Computed values

- amorphous tantalum zirconium titanium oxide (Zr/(Ta+Zr+Ti) = 0.2, Ti/(Ta+Zr+Ti) = 0.16): r2SCAN+rVV10 (remark: a learned potential made the glass; this method failed its lab check; its conductivities tend to be low) Allen-Feldman thermal conductivity (100 K) 0.377 W/(m K), Allen-Feldman thermal conductivity (150 K) 0.522 W/(m K), Allen-Feldman thermal conductivity (200 K) 0.630 W/(m K), Allen-Feldman thermal conductivity (250 K) 0.709 W/(m K), Allen-Feldman thermal conductivity (400 K) 0.844 W/(m K), Allen-Feldman thermal conductivity (500 K) 0.888 W/(m K)
- amorphous Ta51Si34Hf15 oxide: r2SCAN+rVV10 (remark: a learned potential made the glass; this method failed its lab check; its conductivities tend to be low) Allen-Feldman thermal conductivity (600 K) 0.750 W/(m K)
- amorphous Hf89Al11 oxide: r2SCAN+rVV10 (remark: a learned potential made the glass; this method failed its lab check; its conductivities tend to be low) Allen-Feldman thermal conductivity (600 K) 0.989 W/(m K)
- a-SiCaON (29.5 at.% Si, 13.9 at.% Ca, 23.8 at.% O and 32.8 at.% N): r2SCAN+rVV10 (remark: a learned potential made the glass; this method failed its lab check; its conductivities tend to be low) Allen-Feldman thermal conductivity (100 K) 0.447 W/(m K), Allen-Feldman thermal conductivity (150 K) 0.657 W/(m K), Allen-Feldman thermal conductivity (200 K) 0.807 W/(m K), Allen-Feldman thermal conductivity (250 K) 0.914 W/(m K), Allen-Feldman thermal conductivity (400 K) 1.10 W/(m K), Allen-Feldman thermal conductivity (500 K) 1.16 W/(m K)
- amorphous tin gallium indium tungsten oxide (Ga/(Sn+Ga+In+W) = 0.22, In/(Sn+Ga+In+W) = 0.22, W/(Sn+Ga+In+W) = 0.09): r2SCAN+rVV10 (remark: a learned potential made the glass; this method failed its lab check; its conductivities tend to be low) Allen-Feldman thermal conductivity (100 K) 0.430 W/(m K), Allen-Feldman thermal conductivity (150 K) 0.572 W/(m K), Allen-Feldman thermal conductivity (200 K) 0.669 W/(m K), Allen-Feldman thermal conductivity (250 K) 0.738 W/(m K), Allen-Feldman thermal conductivity (400 K) 0.846 W/(m K), Allen-Feldman thermal conductivity (500 K) 0.880 W/(m K)
- a-IGZO (Ga:In:Zn = 36:32:32): r2SCAN+rVV10 (remark: a learned potential made the glass; this method failed its lab check; its conductivities tend to be low) Allen-Feldman thermal conductivity (100 K) 0.448 W/(m K), Allen-Feldman thermal conductivity (150 K) 0.581 W/(m K), Allen-Feldman thermal conductivity (200 K) 0.669 W/(m K), Allen-Feldman thermal conductivity (250 K) 0.729 W/(m K), Allen-Feldman thermal conductivity (400 K) 0.820 W/(m K), Allen-Feldman thermal conductivity (500 K) 0.847 W/(m K)
- a-SiAlON (29.9 at.% Si, 10 at.% Al, 30.6 at.% O and 29.4 at.% N): r2SCAN+rVV10 (remark: a learned potential made the glass; this method failed its lab check; its conductivities tend to be low) Allen-Feldman thermal conductivity (600 K) 1.50 W/(m K)
- amorphous silicon lithium boron lanthanum oxide (Li/(Si+Li+B+La) = 0.23, B/(Si+Li+B+La) = 0.16, La/(Si+Li+B+La) = 0.09): r2SCAN+rVV10 (remark: a learned potential made the glass; this method failed its lab check; its conductivities tend to be low) Allen-Feldman thermal conductivity (100 K) 0.378 W/(m K), Allen-Feldman thermal conductivity (150 K) 0.526 W/(m K), Allen-Feldman thermal conductivity (200 K) 0.631 W/(m K), Allen-Feldman thermal conductivity (250 K) 0.707 W/(m K), Allen-Feldman thermal conductivity (400 K) 0.841 W/(m K), Allen-Feldman thermal conductivity (500 K) 0.890 W/(m K)
- amorphous Ta79La14Al7 oxide: r2SCAN+rVV10 (remark: a learned potential made the glass; this method failed its lab check; its conductivities tend to be low) Allen-Feldman thermal conductivity (600 K) 0.741 W/(m K)
- amorphous Ti74Ba26 oxide: r2SCAN+rVV10 (remark: a learned potential made the glass; this method failed its lab check; its conductivities tend to be low) Allen-Feldman thermal conductivity (600 K) 0.951 W/(m K)
- a-SiB2.522N0.826 (density 2.611 g/cm³): r2SCAN+rVV10 (remark: a learned potential made the glass; this method failed its lab check; its conductivities tend to be low) Allen-Feldman thermal conductivity (100 K) 0.440 W/(m K), Allen-Feldman thermal conductivity (150 K) 0.700 W/(m K), Allen-Feldman thermal conductivity (200 K) 0.896 W/(m K), Allen-Feldman thermal conductivity (250 K) 1.04 W/(m K), Allen-Feldman thermal conductivity (400 K) 1.27 W/(m K), Allen-Feldman thermal conductivity (500 K) 1.35 W/(m K)
- amorphous B69H21N10 at 1.824 g/cm³: r2SCAN+rVV10 (remark: a learned potential made the glass; the alloy has partly unmixed; this method failed its lab check; its conductivities tend to be low) Allen-Feldman thermal conductivity (100 K) 0.325 W/(m K), Allen-Feldman thermal conductivity (150 K) 0.516 W/(m K), Allen-Feldman thermal conductivity (200 K) 0.683 W/(m K), Allen-Feldman thermal conductivity (250 K) 0.821 W/(m K), Allen-Feldman thermal conductivity (400 K) 1.08 W/(m K), Allen-Feldman thermal conductivity (500 K) 1.18 W/(m K)
- a-Te-Ga (11 at.% Ga, balance Te): r2SCAN+rVV10 (remark: a learned potential made the glass; this method failed its lab check; its conductivities tend to be low) Allen-Feldman thermal conductivity (100 K) 0.124 W/(m K), Allen-Feldman thermal conductivity (150 K) 0.128 W/(m K), Allen-Feldman thermal conductivity (200 K) 0.129 W/(m K), Allen-Feldman thermal conductivity (250 K) 0.130 W/(m K), Allen-Feldman thermal conductivity (400 K) 0.131 W/(m K), Allen-Feldman thermal conductivity (500 K) 0.131 W/(m K)
- amorphous indium aluminum silicon oxide (In0.88Al0.06Si0.06O1.53): r2SCAN+rVV10 (remark: a learned potential made the glass; this method failed its lab check; its conductivities tend to be low) Allen-Feldman thermal conductivity (100 K) 0.427 W/(m K), Allen-Feldman thermal conductivity (150 K) 0.557 W/(m K), Allen-Feldman thermal conductivity (200 K) 0.645 W/(m K), Allen-Feldman thermal conductivity (250 K) 0.705 W/(m K), Allen-Feldman thermal conductivity (400 K) 0.794 W/(m K), Allen-Feldman thermal conductivity (500 K) 0.820 W/(m K)
- a-B0.565C0.435:H (15 at.% H, density 2.484 g/cm³): r2SCAN+rVV10 (remark: a learned potential made the glass; the glass is under strong stress; this method failed its lab check; its conductivities tend to be low) Allen-Feldman thermal conductivity (600 K) 2.33 W/(m K)
- amorphous C78Si22 at 2.014 g/cm³: r2SCAN+rVV10 (remark: a learned potential made the glass; this method failed its lab check; its conductivities tend to be low) Allen-Feldman thermal conductivity (600 K) 1.30 W/(m K)